DFT results

Compound; Space group; Theory; Field gradient Vzz (La) [×10²¹ V/m²]; Field gradient's asymmetry (La); Quadrupole coupling size (La) [MHz]; Highest NQR line (La) [MHz]
orthorhombic LaNi5Zn7; Imm2, #44; r2SCAN; 5.12; 0.42; 25.5; 5.37